Within PBE+D3(BJ), Sn4Se5Te3 (space group P3m1) is found to have a theoretical density of 6.348 g/cc, an average nearest-neighbor distance ⟨d_NN⟩ of 2.855 Å, a cell length a of 3.911 Å, a lattice parameter c of 24.74 Å and an average Sn-site bond length (6 nearest neighbors) of 2.967 Å.
MgSn7O8 (space group R3m) was studied in DFT-PBE, where its theoretical density equals 4.984 g/cc, its average nearest-neighbor distance ⟨d_NN⟩ equals 2.175 Å, its cell length a equals 3.356 Å and its average Sn-site bond length (4 nearest neighbors) equals 2.495 Å.
Within DFT-r2SCAN, AgTa3 (space group P2/m) is found to have a theoretical density of 15.19 g/cc, an average nearest-neighbor distance ⟨d_NN⟩ of 2.743 Å, a cell length a of 2.743 Å, a unit-cell edge length b of 4.761 Å, a lattice parameter c of 5.518 Å and a lattice angle β of the conventional cell of 99.23 °.
Within DFT-PBEsol, AlCd (space group R-3m) is found to have a theoretical density of 6.097 g/cc, an average nearest-neighbor distance ⟨d_NN⟩ of 2.948 Å, a cell length a of 2.948 Å, a lattice parameter c of 15.13 Å and a shortest interatomic distance involving Cd of 2.948 Å.
VTaS5 (space group Amm2) was studied in DFT-PBE, where its theoretical density equals 3.869 g/cc, its average nearest-neighbor distance ⟨d_NN⟩ equals 2.337 Å, its cell length a equals 4.671 Å, its unit-cell edge length b equals 4.738 Å, its lattice parameter c equals 15.21 Å and its average V-site bond length (6 nearest neighbors) equals 2.367 Å.
Within DFT-PBE, RuNi3Si8 (space group R-3m) is found to have a theoretical density of 5.017 g/cc, an average nearest-neighbor distance ⟨d_NN⟩ of 2.361 Å, a cell length a of 3.873 Å, a lattice parameter c of 38.36 Å and an average Ru-site bond length (8 nearest neighbors) of 2.425 Å.
Sn3GeO8 (space group P2/m) was studied in PBE+D3(BJ), where its theoretical density equals 5.879 g/cc, its average nearest-neighbor distance ⟨d_NN⟩ equals 2.037 Å, its cell length a equals 7.058 Å, its unit-cell edge length b equals 3.148 Å, its lattice parameter c equals 7.178 Å and its lattice angle β of the conventional cell equals 99.64 °.
Within DFT-r2SCAN, ZrPbCa2O6 (space group Fm-3m) is found to have a theoretical density of 5.507 g/cc, an average nearest-neighbor distance ⟨d_NN⟩ of 2.231 Å, a cell length a of 8.303 Å and an average Ca-site bond length (12 nearest neighbors) of 2.936 Å.
NbAlC2 (space group P4/mmm) was studied in DFT-PBEsol, where its theoretical density equals 5.749 g/cc, its average nearest-neighbor distance ⟨d_NN⟩ equals 2.179 Å, its cell length a equals 3.081 Å, its lattice parameter c equals 4.379 Å and its average Nb-site bond length (6 nearest neighbors) equals 2.182 Å.
indium vanadate (space group Cmmm) was studied in DFT-PBE, where its theoretical density equals 5.454 g/cc, its average nearest-neighbor distance ⟨d_NN⟩ equals 1.925 Å, its cell length a equals 6.663 Å, its unit-cell edge length b equals 6.935 Å, its lattice parameter c equals 3.028 Å and its average In-site bond length (6 nearest neighbors) equals 2.163 Å. Experimentally, InVO4 (phase not stated) has a density of 4.61 g/cm³ (crystalline phase).
Within PBE+D3(BJ), zirconium disulfide (space group P63/mmc) is found to have a theoretical density of 3.980 g/cc, an average nearest-neighbor distance ⟨d_NN⟩ of 2.576 Å, a cell length a of 3.541 Å, a lattice parameter c of 11.94 Å and a shortest interatomic distance involving Zr of 2.576 Å. In experiments on ZrS2 (phase not stated), the density is 3.87 g/cm³ (hexagonal).
bcc calcium was studied in DFT-PBE, where its theoretical density equals 1.577 g/cc, its average nearest-neighbor distance ⟨d_NN⟩ equals 3.799 Å, its cell length a equals 4.386 Å and its average Ca-site bond length (8 nearest neighbors) equals 3.799 Å. In experiments on Ca (Im-3m), the density is 1.483 g/cm³ (bcc, 773 K, X-ray) and a = 4.48 Å (β, bcc, above 443 C).
beta-CdAu ((001) in-plane biaxial strain of +2.4%) was studied in DFT-PBEsol (remark: doubtful: the k-mesh, or the interpolation on it, may be too coarse), where its theoretical density equals 13.98 g/cc, its average nearest-neighbor distance ⟨d_NN⟩ equals 2.882 Å, its distance from cadmium to the closest atom in its first coordination shell equals 2.882 Å, its maximum first-shell Cd–neighbour separation r_max equals 2.882 Å and its lattice strain Δd/d_0 of the (001) planes equals -4.244 %. As measured, unstrained CdAu (trigonal, P31m) has a density of 14.02 g/cm³ (298 K, X-ray density, X-ray diffraction).
A15 AuZr3 (space group Pm-3n) ((110) in-plane biaxial strain of -2%) was studied in DFT-PBE, where its theoretical density equals 9.476 g/cc, its average nearest-neighbor distance ⟨d_NN⟩ equals 2.814 Å, its distance from zirconium to the closest atom in its first coordination shell equals 2.706 Å, its maximum first-shell Zr–neighbour separation r_max equals 3.406 Å and its lattice strain Δd/d_0 of the (110) planes equals 1.915 %.
Within DFT-PBE, spinel cadmium aluminum selenide is found to have a theoretical density of 4.857 g/cc, an average nearest-neighbor distance ⟨d_NN⟩ of 2.604 Å, a cell length a of 10.97 Å and an average Al-site bond length (6 nearest neighbors) of 2.598 Å. Experimentally, CdAl2Se4 (Fd-3m) has a density of 5.13 g/cm³ (spinel, metastable high-pressure phase, X-ray density) and a = 10.77 Å (spinel, metastable high-pressure phase).
Within PBE+D3(BJ), Re2Se3Te (space group Pmn21) is found to have a theoretical density of 10.16 g/cc, an average nearest-neighbor distance ⟨d_NN⟩ of 2.554 Å, a cell length a of 3.257 Å, a unit-cell edge length b of 13.13 Å, a lattice parameter c of 5.633 Å and an average Re-site bond length (6 nearest neighbors) of 2.579 Å.
SnZnMg6 (space group P4/mmm) was studied in DFT-PBE, where its theoretical density equals 3.174 g/cc, its average nearest-neighbor distance ⟨d_NN⟩ equals 3.076 Å, its cell length a equals 4.422 Å, its lattice parameter c equals 8.828 Å and its average Zn-site bond length (12 nearest neighbors) equals 3.081 Å.
TlGeI3 (space group R3m) was studied in DFT-r2SCAN, where its theoretical density equals 5.005 g/cc, its average nearest-neighbor distance ⟨d_NN⟩ equals 2.891 Å, its cell length a equals 8.244 Å, its lattice parameter c equals 11.12 Å and its average Tl-site bond length (12 nearest neighbors) equals 4.226 Å.
Within DFT-PBE, VHfO4 (space group P-4m2) is found to have a theoretical density of 7.800 g/cc, an average nearest-neighbor distance ⟨d_NN⟩ of 1.981 Å, a cell length a of 3.476 Å, a lattice parameter c of 5.169 Å and an average V-site bond length (4 nearest neighbors) of 1.952 Å.
Within DFT-PBE, BaSrAs4O12 (space group P2/m) is found to have a theoretical density of 4.857 g/cc, an average nearest-neighbor distance ⟨d_NN⟩ of 1.955 Å, a cell length a of 4.973 Å, a unit-cell edge length b of 8.616 Å, a lattice parameter c of 5.719 Å and a lattice angle β of the conventional cell of 90.09 °.
TiSnSr2O6 (space group I4/m) was studied in DFT-PBE, where its theoretical density equals 5.601 g/cc, its average nearest-neighbor distance ⟨d_NN⟩ equals 2.117 Å, its cell length a equals 5.655 Å, its lattice parameter c equals 8.117 Å and its average Sn-site bond length (6 nearest neighbors) equals 2.078 Å.
C15 Ni2Lu (under uniaxial strain of -1.6% in the [001] direction) was studied in DFT-PBE, where its theoretical density equals 10.97 g/cc, its average nearest-neighbor distance ⟨d_NN⟩ equals 2.628 Å, its distance from lutetium to the closest atom in its first coordination shell equals 2.901 Å, its maximum first-shell Lu–neighbour separation r_max equals 3.063 Å and its mean transverse strain ε_trans equals 0.597 %.
AuSbMo2O8 (space group P2) was studied in DFT-PBEsol, where its theoretical density equals 6.806 g/cc, its average nearest-neighbor distance ⟨d_NN⟩ equals 1.876 Å, its cell length a equals 5.050 Å, its unit-cell edge length b equals 5.723 Å, its lattice parameter c equals 5.390 Å and its lattice angle β of the conventional cell equals 90.16 °.
Within rev-vdW-DF2, Al3B5Sb8 (space group Imm2) is found to have a theoretical density of 4.683 g/cc, an average nearest-neighbor distance ⟨d_NN⟩ of 2.310 Å, a cell length a of 3.994 Å, a unit-cell edge length b of 28.96 Å, a lattice parameter c of 6.798 Å and a mean first-shell distance at the Sb site of 2.305 Å.